DFT results

formula  symmetry  case  theory  remark  result
MnFe  P4/mmm  +2.4% uniaxial strain along [001], other dimensions held  r2SCAN  doubtful  density of electronic states g(E) within roughly 0.2 eV on either side of the Fermi level 1.455 states/eV per atom; Fermi velocity averaged over the Fermi surface 3.238 10⁵ m/s; ΔE vs. the undeformed cell 7.637 meV per atom; axial stress under uniaxial loading (tensile positive) 10.23 GPa
Pb2SiGe3  P3m1  -  revPBE  -  density of electronic states g(E) within roughly 0.2 eV on either side of the Fermi level 0.157 states/eV per atom
RuCoNi2Al4  R-3m  -  r2SCAN  -  density of electronic states g(E) within roughly 0.2 eV on either side of the Fermi level 0.229 states/eV per atom; spin polarization ratio near the Fermi energy 27.06 %; largest atomic spin magnetic moment 1.231 μ_B
Co2NiGe6  P-3m1  3 GPa  PBEsol  -  density of electronic states g(E) within roughly 0.2 eV on either side of the Fermi level 0.277 states/eV per atom